DFT results

We ran PBEsol on the (100) surface plane of Rh₂Pt (I4/mmm, tetragonal) (9.5 Å thin film) and found that its workfunction is 4.92 eV.
We ran PBEsol on the (100) surface plane of YPd₂Ga (Pnma, orthorhombic) (7.3 Å thin film) and found that its workfunction is 4.40 eV.